Compound & Symmetry & Theory & Incompressibility [GPa] \\
\hline
cubic NbPtTi$_{2}$ & Fm$\bar{3}$m & SevenNet-0 (machine-learned potential) & 175 \\
monoclinic RuTa$_{5}$ & C2/m & DFT (PBEsol) & 231 \\
triclinic AsF$_{4}$O$_{4}$Sb$_{3}$ & P1 & SevenNet-0+D3(BJ) (machine-learned potential) & 18 \\
BaAgBiSeS2 & Pm & DFT (PBEsol) & 44 \\
V2Ru3Cu & P4/mmm & DFT (PBEsol) & 262 \\
hexagonal MoNiRu & P$\bar{6}$m2 & SevenNet-0 (machine-learned potential) & 302 \\
K2RbErI6 & R3 & SevenNet-l3i5 (machine-learned potential) & 6 \\
rhombohedral Al$_{2}$Ga$_{2}$In$_{3}$P$_{7}$ & R3m & PET-OMAD-S+D3(BJ) (machine-learned potential) & 78 \\
trigonal Mn$_{6}$N & P$\bar{3}$1m & SevenNet-l3i5 (machine-learned potential) & 112 \\
TiSi2C3 & P3m1 & DFT (PBEsol) & 200 \\
tetragonal Se$_{4}$Sn$_{5}$Te & I4/mmm & DFT (PBEsol) & 53 \\
monoclinic CdNa$_{2}$S$_{2}$Se$_{2}$Sn & C2 & DFT (PBEsol) & 24 \\